DFT results

At the DFT-LDA level, Ca2CdO3 in Immm (constrained to the Ca2MgO3 lattice) shows a shear modulus (Hill average) of 86.68 GPa, a Young's modulus (Hill average) of 225.5 GPa, a Poisson's ratio (Hill average) of 0.301, a longitudinal speed of sound in a polycrystal of 7.401 km/s and a transverse speed of sound in a polycrystal of 3.951 km/s. According to PET-MAD-S 1.6 (machine-learned potential), CsCdGaP2 in C2/m has a shear modulus (Hill average) of 12.31 GPa, a Young's modulus (Hill average) of 32.42 GPa, a Poisson's ratio (Hill average) of 0.317, a longitudinal speed of sound in a polycrystal of 3.220 km/s, a transverse speed of sound in a polycrystal of 1.668 km/s and an elastic Debye temperature of 182.4 K. According to MACE-MPA-0 (machine-learned potential), LuTaSe4 in P2/c has a shear modulus (Hill average) of 12.96 GPa, a Young's modulus (Hill average) of 35.95 GPa, a Poisson's ratio (Hill average) of 0.387, a longitudinal speed of sound in a polycrystal of 3.032 km/s, a transverse speed of sound in a polycrystal of 1.303 km/s and an elastic Debye temperature of 151.2 K. At the SevenNet-l3i5 (machine-learned potential) level, SnGeSe2 in P4/mmm shows a shear modulus (Hill average) of 28.43 GPa, a Young's modulus (Hill average) of 72.47 GPa, an elastic constant C11 of 89.01 GPa, an elastic constant C12 of 56.58 GPa, an elastic constant C13 of 14.35 GPa and an elastic constant C33 of 133.1 GPa. According to MACE-MPA-0 (machine-learned potential), CdHgZn3Se5 in R3m has a shear modulus (Hill average) of 17.74 GPa, a Young's modulus (Hill average) of 47.40 GPa, an elastic constant C11 of 75.42 GPa, an elastic constant C12 of 33.88 GPa, an elastic constant C13 of 30.85 GPa and an elastic constant C33 of 92.80 GPa. At the EAM (force field) level, Ti3MoCu4 in R-3m shows a shear modulus (Hill average) of 46.12 GPa, a Young's modulus (Hill average) of 123.7 GPa, an elastic constant C11 of 223.6 GPa, an elastic constant C12 of 96.03 GPa, an elastic constant C13 of 70.60 GPa and an elastic constant C33 of 246.3 GPa. At the SevenNet-0 (machine-learned potential) level, V2CuGe in Ama2 shows a shear modulus (Hill average) of 25.00 GPa, a Young's modulus (Hill average) of 71.02 GPa, a Poisson's ratio (Hill average) of 0.420, a longitudinal speed of sound in a polycrystal of 4.961 km/s, a transverse speed of sound in a polycrystal of 1.839 km/s and an elastic Debye temperature of 261.9 K. According to PET-MAD-S 1.6 (machine-learned potential), Sr2CN2H2 in P-3m1 has a shear modulus (Hill average) of 19.16 GPa, a Young's modulus (Hill average) of 50.69 GPa, an elastic constant C11 of 80.58 GPa, an elastic constant C12 of 23.57 GPa, an elastic constant C13 of 30.53 GPa and an elastic constant C33 of 104.4 GPa.